Simulation summary

## six-coordinated surface site of GaF$_3$(01-12), reaction Ga* + 3 F* + Ga(NMe2)3(g) → Ga vacancy + GaF2(NMe2)(g) + GaF(NMe2)2(g) at a top Ga atom (originally bonded to 6 F), surface area of 2.01 nm² per cell
r2SCAN+rVV10 results
remark: this method missed its lab check on which materials etch
net reaction energy per atom removed: 4.17 eV

## fluorinated m-HfO$_2$(-111) with 18.3 F/nm², reaction Hf* + 4 F* + pyridine(g) → Hf vacancy + HfF4(py)(g) (py = pyridine) at a top Hf atom (originally bonded to 6 F; already out on the surface, 6.3 Å from its lattice site), rebuilt surface, 1.31 nm² simulation cell
ωB97M-V//r2SCAN+rVV10 results
remark: not checked against measurements; the surface has many rebuilt forms, and lower ones may exist; the surface is metastable, as it has a lower form
net reaction energy per atom removed: 1.40 eV

## LaCl$_3$ bulk (P63/m), etch reaction LaCl3(s) + 2 CH3OH(g) → LaCl(OCH3)2(g) + 2 HCl(g)
RPBE//r2SCAN+rVV10 results
remark: only r2SCAN+rVV10 has a lab check's verdict
net reaction energy per atom removed: 2.47 eV

## rutile SnO$_2$(110) fluorinated to a coverage of 9.3 F atoms/nm², reaction Sn* + 4 F* + 3 iPrOH(g) → Sn vacancy + SnF(OiPr)3(g) + 3 HF(g) at a top Sn atom (originally bonded to 5 O and 1 F), surface area of 1.29 nm² per cell
HSE06-D3(BJ)//r2SCAN+rVV10 results
remark: r2SCAN+rVV10 missed its lab check on which materials etch; sensitive to the slab's thickness
net reaction energy per atom removed: 6.30 eV